Compound & Space group & System & Method & Remark & Result & experiment \\
\hline
COH* → CO* + H* on Ru(10-11) & - & - & optB88-vdW//rev-vdW-DF2 & the same calculation in rev-vdW-DF2 missed its lab check & E$_{TS}$ − E$_{IS}$, with the adsorbed reactant as initial state 1.02 eV & - \\
transition-state structure for O diffusing into NiSi(111) (Ni/Si termination) & - & axes b < a < c, 1.3 O atoms/nm², between its most stable site up to 2.15 Å deep and that 2.15 to 4.3 Å deep & rev-vdW-DF2 & the saddle leads to a state with a displaced host atom & largest host-lattice atomic displacement u$_{max}$ 1.64 angstrom; host-lattice strain energy 2.71 eV & - \\
reaction Mo((CH3)3CN)2(N(CH3)2)2* → Mo((CH3)3CN)2(N(CH3)2)* + N(CH3)2* on Mo(110) precovered with 9.1 NH per nm² & - & surface cell area 1.75 nm² & rev-vdW-DF2 & the layer rearranges into a higher form than its reference, and a lower one may exist & Mo-N bond length in the transition state (breaking bond) 2.67 angstrom; absolute value of the transition-state imaginary frequency, frozen slab 55 cm⁻¹; q$_{Bader}$(ads) at the TS -1.27 e; ZPE difference between transition state and initial state 0.12 eV & - \\
SiGe (F-43m) with Bi on 3.12% of the Si sites (7.3×10²⁰ cm⁻³) & - & ordered alloy, periodic array of neutral dopants, at the undoped r2SCAN lattice, no spin-orbit coupling & LAK on r2SCAN geometries & not checked against measurements & change in VBM energy due to doping, with the host atom cores as reference -0.017 eV; VBM spectral weight 98 %; Bi contribution to the valence band maximum 3.1 %; energy shift of the bottom of the conduction band on doping, with the cores of the host atoms lined up -0.087 eV; unfolded spectral weight of the conduction band minimum 80 %; atom-projected weight of Bi at the conduction band edge E$_{C}$ 6.3 % & - \\
gas-phase dissociative ionization e⁻ + 1,4-C6H4(NH2)2 → C6H7N2 (SMILES [NH]c1ccc(N)cc1) + H⁺ + 2 e⁻ & - & parent molecule: 1,4-diaminobenzene & ωB97M-V//ωB97X-D3(BJ) & - & thermodynamic threshold (T = 0 K) 17.10 eV & - \\
bare TiN(100) & - & reaction [C2H6N]* + Mo(PhEt)2 → [C2H6N]Mo(PhEt)* + PhEt (Mo(PhEt)2 = bis(ethylbenzene)molybdenum) at a full inhibitor layer of bis(dimethylamino)dimethylsilane (bound by SiMe2(NMe2)2 → SiC4H12N* + C2H6N*; 1.1 per nm²), less one molecule per cell,, 1.78 nm² cell, gas at 10 Pa & transition-state theory on rev-vdW-DF2//r2SCAN+rVV10 & not checked against measurements; from a constrained structure, not a true saddle; its electronic state is in doubt; the true top may be higher; with estimated vibrations & lg(k/s⁻¹) for the reaction starting from the adsorbed state, 250 °C -7.8 & - \\
amorphous In-Ga-Zn oxide (In:Ga:Zn = 3:1:2) & - & Zn atom (bonded to 4 O; 3.64 Å from the defect) at an O vacancy (charge +2; the missing O was bonded to 1 In, 1 Ga and 2 Zn; nearest metals Zn at 2.0 Å, Zn at 2.3 Å, In at 2.6 Å, Ga at 2.6 Å and In at 3.3 Å) & DFT-r2SCAN & not checked against measurements; a learned potential made the glass; without the cell's charged background, about 0.2 eV higher per unit of positive charge; with the core hole its sign may differ & Zn 1s binding energy shift without final-state effects, relative to the Zn average in the defect-free film -0.57 eV; initial-state Zn 1s core-level shift (CLS) from the same atom's binding energy in the pristine structure -0.03 eV & - \\
amorphous SiO$_{2}$ with 4.1 OH/nm² & - & reaction O-H* + Ru(EtCp)(NC4H4) → O-Ru(EtCp)* + pyrrole (Ru(EtCp)(NC4H4) = (ethylcyclopentadienyl)(pyrrolyl)ruthenium) at a full inhibitor layer of acetic acid (bound by AcOH + OH* → C2H3O2* + H2O; 3.4 per nm²), A = 1.45 nm², P = 10 Pa & transition-state theory on HSE06-D3(BJ)//r2SCAN+rVV10 & not checked against measurements; from a constrained structure, not a true saddle; one patch of a glass that a learned potential made; the slab has a lower form; with estimated vibrations & Arrhenius activation energy at 250 °C, relative to the adsorbed state 2.59 eV; lg(k/s⁻¹) for the reaction starting from the adsorbed state, 250 °C -13.2; lg(k$_{rev}$/s⁻¹), T = 250 °C 1.3; decadic logarithm of the reaction probability per incident molecule at 250 °C -24.8 & - \\
TaNi2TeSe & Pnma & r2SCAN structure, axes b < a < c & r2SCAN + Boltzmann transport with a constant mean free path & this method missed its lab check; without dispersion, so weakly bound layers or chains may lie too far apart; a component's sign depends on the scattering that is assumed; so anisotropic that a polycrystal's value can lie far from the mean; numerically unsure, as it hardly conducts in one direction & ordinary low-field Hall coefficient R$_{H}$ for B ∥ a at 295 K (negative for electrons) 4.46 ×10⁻¹⁰ m³/C; low-field Hall coefficient R$_{0}$ for H ∥ b at T = 295 K 0.780 ×10⁻¹⁰ m³/C; weak-field ordinary Hall constant at 295 K for a c-axis field (positive if hole-like) 5.64 ×10⁻¹⁰ m³/C; ordinary ⟨R$_{H}$⟩ (295 K, B → 0, orientation average) 3.63 ×10⁻¹⁰ m³/C & - \\
CH$_{2}$C(CH)CH$_{2}$* on mixed Ru/Si-terminated RuSi(110) (CsCl structure) & - & - & rev-vdW-DF2 & this method missed its lab check & formation energy (reference species: CH$_{4}$(g), H$_{2}$(g)) 4.25 eV & - \\
clean NiAl(110) surface & - & C atom (bonded to 2 O, and to Ni of the surface) of intact adsorbed CO2, surface coverage 1.08 nm⁻² & RPBE ΔSCF on r2SCAN+rVV10 geometries & its lab check passed, but had no case like this; at best metastable, as a reacted form is lower & C 1s binding energy (referenced to the Fermi level, calibrated to one measured line) 286.57 eV & - \\
butanal adsorbed on hydroxylated monoclinic HfO2(-111), with 2.3 terminal OH and 2.3 bridging OH per nm² & - & molecular adsorption, coverage 0.76 nm⁻² & ωB97M-V//r2SCAN+rVV10 & not checked against measurements; a bond of the surface opens & adsorption energy (negative if bound) -1.57 eV & - \\
rhodium silicide & P2$_{1}$3 & freestanding 1.07-nm-diameter nanowire oriented along the [110] direction, 46 atoms per unit cell, composition Rh$_{23}$Si$_{23}$, T = 300 K, transport along the wire axis & DFT-r2SCAN & not checked against measurements & conductance in the ballistic limit (Fermi energy shifted by -0.2 eV) 0.723 G₀; conductance in the ballistic limit (Fermi energy shifted by -0.1 eV) 1.34 G₀; conductance in the ballistic limit (Fermi energy shifted by +0.1 eV) 1.42 G₀; conductance in the ballistic limit (Fermi energy shifted by +0.2 eV) 1.07 G₀ & - \\
B-tantalum pentoxide & - & Ti at the Ta position, optimal growth conditions for doping, Ti at -7.8 eV and Ta at -8.07 eV on a chemical-potential scale where the pure elements are 0 & r2SCAN with HSE06 band edges & not checked against measurements & E$_{f}$(q = -1, E$_{F}$ = E$_{VBM}$) 2.93 eV; E$_{f}$(q = -2, E$_{F}$ = E$_{VBM}$) 7.31 eV; formation energy with the Fermi level at midgap 0.56 eV & - \\
N in place of one Co atom 3.0 Å below the Co/Si-terminated CoSi(100) surface & - & N relaxes off the site & RPBE on rescaled rev-vdW-DF2 geometries & the same calculation in rev-vdW-DF2 missed its lab check on pure metals & energy of segregation from the corresponding site 4.3 Å deep to this site (negative if favorable) -0.40 eV & - \\
rutile-structured TiO$_{2}$ & - & (111) film with in-plane lattice parameters fixed to those of MoO$_{2}$, C2/c symmetry, ideal rutile axes ordered a ≤ b & DFT-PBEsol & the same calculation in r2SCAN+rVV10 missed its lab check; r2SCAN+rVV10 missed a lab check of how strain shifts anatase's soft mode; undoped rutile TiO2 comes out much too soft & frequency of the a-polarised soft phonon 122 cm⁻¹; b-axis soft-mode frequency 122 cm⁻¹; soft TO mode frequency for E ∥ c 85 cm⁻¹; soft-mode fraction of the ionic dielectric tensor component ε$_{ion}$,aa 0.16; fraction of the b-axis ionic permittivity due to the soft mode 0.16; fraction of the c-axis ionic permittivity due to the soft mode 0.26 & - \\
clean (110) surface of tungsten & - & (cyclopentadienyl)tris(dimethylamido)hafnium adsorbed on a full inhibitor layer of butylphosphonic acid (bound by BuPO3H2 → PC4H10O3* + ½ H2; 5.4 per nm²), less one molecule per cell,, A = 1.48 nm², P = 10 Pa & transition-state theory on optB88-vdW//r2SCAN+rVV10 & not checked against measurements; the reference layer relaxed to a lower form; with estimated vibrations & log10 of the equilibrium site occupancy (fraction of sites) by the intact molecule at 250 °C, neglecting reactions -8.5 & - \\
interstitial H near the interface of nitrided SiO2 on the polar faces of 4H-SiC & - & 3.5 Å into the amorphous SiO2 from interface 1, the Si face, (0001), of 4H-SiC against nitrided SiO2, bonded to 1 O at charge +1, bonded to 1 Si at charge -1 & DFT-HSE06 & one site in one model; a metastable level; its depth differs with its charge; this method missed its lab check; includes rebonding & mass-weighted displacement ΔQ between charge states +1 and 0 3.2 amu^½ Å & - \\
HfO$_{2}$:Fe (Pca2₁, 12.5% cation-site substitution, 3.12% of O sites vacant for charge balance) & - & zero stress, one Hf$_{28}$Fe$_{4}$O$_{62}$ SQS supercell, coherent switching, oxygen moving across the cation planes, Pbcm pathway & r2SCAN+rVV10 & not checked against measurements; includes an atom's hop to another site & ferroelectric switching barrier 141.5 meV per formula unit; energy offset of the reversed-polarization state from the starting state, without dopant migration 22.0 meV per formula unit; half of the polarisation reversal 2P_s along the c-axis 72.8 μC/cm2 & - \\
interstitial O at the Σ3 (112)[1-10] symmetric tilt grain boundary in fluorite CoSi2 & - & most stable interstitial site, one solute atom per 1.04 nm² & DFT-r2SCAN & not checked against measurements & ΔE for moving the solute from an interstitial site in bulk CoSi$_{2}$ to the segregation site (negative = downhill) -1.28 eV & - \\
atomic F adsorbed on Si(100)-(2×1), with one OH and one H on each dimer, and every OH on the same side of the row & - & coverage 0.85 per nm² & HSE06-D3//r2SCAN+rVV10 & not checked against measurements; a bond of the surface opens & adsorption energy (negative if bound) -3.80 eV; ΔE$_{ads}$ relative to ½ F$_{2}$(g) -3.03 eV & - \\
divanadium nitride & P-31m & - & DFT-r2SCAN & - & formation energy -1.10 eV atom⁻¹ & formation enthalpy -264.5 kJ/mol (298 K) \\
InGaZnO$_{4}$ with an amorphous structure & - & O atom (bonded to 2 In and 1 Ga; 3.72 Å from the defect) at an O vacancy holding one H (charge +1; as H on metal; the missing O was bonded to 1 In, 1 Ga and 2 Zn; nearest metals Ga at 1.9 Å, In at 2.3 Å, Zn at 2.6 Å, Zn at 3.1 Å and In at 3.6 Å) & HSE06 on r2SCAN geometries & such values missed their lab check; a learned potential made the glass; includes a lasting rearrangement of the glass & ¹⁷O QCC (C_Q) 5.71 MHz & - \\
SiH2(NEt2)2 adsorbed on Si0.5Ge0.5(100)-(2×1), with one Cl on each dimer atom & - & molecular adsorption, coverage 0.41 nm⁻² & r2SCAN+rVV10 & one random arrangement of the alloy & d$_{min}$(H_ads···Cl_surf), nonbonded 2.81 angstrom & - \\